CaYNi2 [P4/mmm], same cell size and shape as CaYPt2 | PET-OMat-S (machine-learned potential) (remark: without LO-TO splitting) | top optical phonon: 186 cm⁻¹
Mg2HgZn3S6 [P3m1] | r²SCAN+rVV10 | calculated band gap: 1.50 eV